Task: estimate the ωB97M-V/C-PCM//B3LYP-D4 result for the aqueous cleavage of the Si-O bond of SiF-O at a corner of the prism Si6O9, on the edge between its two triangles, whose other corners bear H (a cluster model of SiO2) by acid hydrolysis with H3O⁺ (associative attack at 1 molar etchant, with 3 more water molecules included explicitly) (remark: this method missed its lab check; in ωB97M-V/SMD it lies below a neighboring minimum, so is no barrier from that side; probably too high, as the hydronium must stay beside the bond).
Answer: ΔG(TS3, H transfer) vs. separated reactants at 25 °C 105.8 kJ mol⁻¹